First-principles data

r2SCAN+D3(BJ)-ATM predicts that a neutral oxygen vacancy (site 9 of 9) in YZr4O9 (No. 1) (28-atom supercell, elemental reference states) has an E_f of 6.05 eV.

HSEsol gives the (010) surface of Sc4CP2 (Pbam) (15.5 Å film) a work function of 2.72 eV.